Simulation summary

Task: estimate the PBEsol result for YLuCr2O8 (Pmma, no. 51) (SL with (m, n) = (2, 2)).
Answer: volume 12.8 Å³/atom

Task: estimate the MACE-MPA-0 (machine-learned potential) result for MgNbFeCo (P4/nmm, no. 129) (SL with (m, n) = (1, 1)).
Answer: volume 13.9 Å³/atom